First-principles data

CoGaAsO in P4/nmm / hybrid DFT (HSE06) / calculated bandgap energy: 0.00 eV
Cr5O12 in Pbcn / r²SCAN+U shifted to the HSE06 gap / direct absorption edge (α = 1 μm⁻¹): 3.16 eV / calculated absorption onset energy minus bandgap: 0.05 eV / direct absorption edge (α = 10 μm⁻¹): 3.32 eV / direct optical absorption coefficient α at λ = 589 nm: 0.00 per μm / theoretical maximum power conversion efficiency of a 0.5 μm thick solar cell from direct absorption: 3.1 %
Nb₃Rh₄In in Pmma / DFT (r2SCAN) / DOS at EF: 0.68 per eV per atom
Li₄Ce₃PaSe₈ in R-3m / DFT (r2SCAN) / atomic volume: 25.1 Å³/atom
Ra₂ScUO₆ in Fm-3m / r²SCAN+U shifted to the HSE06 gap / static refractive index n(0): 2.04 / ion-clamped dielectric constant: 4.16 / n at 589 nm: 2.08 / Vd: 37 / direct absorption edge (α = 1 μm⁻¹): 5.34 eV / calculated absorption onset energy minus bandgap: 1.31 eV
K2TiSi3O9·H2O in P212121 / DFT (r2SCAN) / modulus of rigidity: 41.9 GPa / E: 101 GPa / Poisson's ratio ν: 0.21 / density ρ: 2.70 g/cc / bulk modulus B: 56.2 GPa / AU: 0.20 [expt.: density 2.701 g/cm³ (powder, calculated from X-ray cell, X-ray diffraction)]
KCeP₄O₁₂ in P2₁ / r²SCAN+U / Ce atomic magnetic moment μ(Ce): 0.95 μB
LaY₂Co₄Ga₂ in C2/m / DFT (r2SCAN) / net spin moment: 0.58 Bohr magnetons per atom
Sn₃Te₂I₂ in C2/m / r²SCAN+rVV10 / minimum Sn–Te interatomic distance: 2.99 angstrom / minimum Sn–I interatomic distance: 3.14 angstrom
La₃RhAu in Cmcm / DFT (r2SCAN) / imaginary part of the dielectric constant due to interband transitions at 3 eV: 10 / imaginary part of the dielectric constant due to interband transitions at 5 eV: 7.6
Th(SO4)(OH)2 in Pnma / DFT (r2SCAN) / incompressibility: 53 GPa
olivine-type LiFeAsO₄ / r²SCAN+U / AFM–PM transition temperature TN: 32 K / T_ord (mean field): 48 K / asymptotic Curie temperature: -61 K / magnon energy bandwidth: 7.0 meV / fastest spin-wave speed: 2.3 km/s
PdPt₂P in Cmcm / DFT (r2SCAN) / ratio of absorption cross-section to particle volume for a small sphere suspended in water at wavelengths of 400 to 700 nm: 15 μm²/μm³ / ratio of absorption cross-section to particle volume for a small sphere suspended in water at wavelengths of 700 to 1350 nm: 4.8 μm²/μm³
PdAuIn4 in P4/mmm / DFT (r2SCAN) / Pd 4d electron count per atom (filled states): 9.3 / barycentre of the filled part of the Pd 4d band referenced to the Fermi energy: -3.50 eV / Au 5d electron count per atom (filled states): 9.5 / barycentre of the filled part of the Au 5d band referenced to the Fermi energy: -5.33 eV / In 5s electron count per atom (filled states): 1.1 / barycentre of the filled part of the In 5s band referenced to the Fermi energy: -5.69 eV
MnAu₃Zn₄ in I4/mmm / DFT (r2SCAN) / minimum Au–Zn interatomic distance: 2.65 angstrom / minimum Mn–Zn interatomic distance: 2.71 angstrom
C₁₀H₆Cl₂N₂S₂ in P-1 / r²SCAN+rVV10 / conduction-band density-of-states effective mass: 1.7 m_0 / NC (300 K): 5.3e+19 cm^-3 / energy separation between the two lowest conduction bands: 0.36 eV / valence-band hole effective mass: 8.0 m_0 / valence band DOS mass: 6.9 m_0 / effective density of states in the valence band at room temperature: 4.6e+20 cm^-3
TlS₂IO₈ in C2/m / DFT (r2SCAN) / electron effective mass along [010]: 0.60 m_0 / effective electron mass at 12° to the ab-plane normal: 5.4 m_0 / electron effective mass at 12° from the a axis: 35 m_0
NaBaPuCl₆ in P-31c / r²SCAN+rVV10 / conduction-band density-of-states effective mass: 23 m_0 / NC (300 K): 2.8e+21 cm^-3 / gap to the next-higher conduction band in the same spin channel: 0.00 eV / separation between Ec↑ and Ec↓: 1.62 eV / valence band DOS mass: 26 m_0 / effective density of states in the valence band at room temperature: 3.3e+21 cm^-3
UTa₃O₁₀ in Fddd / r²SCAN+U / splitting between the top valence band and the next same-spin band: 0.00 eV / depth of the opposite-spin valence-band top below the VBM: 1.21 eV
C₂₆H₃₂F₂S₂ in P-1 / r²SCAN+rVV10 / second-order elastic constant C11: 15.3 GPa / second-order elastic constant C12: 5.1 GPa / second-order elastic constant C13: 12.9 GPa / second-order elastic constant C22: 19.8 GPa / second-order elastic constant C23: 10.1 GPa / second-order elastic constant C33: 20.9 GPa
C₁₄H₇N₃O₆ in P2/c / r²SCAN+rVV10 / energy above hull (E_hull): 435 meV atom⁻¹ / atomization energy per atom: 5.34 eV/atom / density ρ: 1.66 g/cc
Au₉Ga₂Bi in P6/mmm / DFT (r2SCAN) / mean imaginary part of the interband dielectric function from 800 to 2500 nm: 57
CaGa₂Al₄ in Cmmm / DFT (r2SCAN) / spectral width of the hyperbolic regime: 0.00 eV / mean imaginary part of the interband dielectric function from 800 to 2500 nm: 37
BaAu₂Si₂ in Fddd / DFT (r2SCAN) / perceptual lightness L*: 74 / CIE a*: 0.00 / CIELAB yellow-blue coordinate b*: -1 / chroma C*: 1